Calculated properties

[PBEsol, of the electrons alone] Li5OBr3 in Immm, #71: refraction index = 1.878, birefringence Δn = 0.023
[r²SCAN] PaPt2 in I4/mmm, #139: density = 17.43 g/cm³, energy relative to competing phases = -71 meV/atom, cohesive energy E_c = 7.07 eV per atom, electronic density of states at the Fermi level N(E_F) = 0.69 per eV per atom